First-principles data

compound	system	method	remark	segregation energy to the 4th atomic layer from the 9th, under a dimer row (negative = energetically favored) [eV]
clean Si(001)-2×1, strained by −3.0% in its plane	neutral S atom on Si's site, 2.22 nm² cell	RPBE//r²SCAN+rVV10	r2SCAN+rVV10 missed its lab check; includes a rearrangement of the surface; may include the trapping of the dopant's carrier	-1.31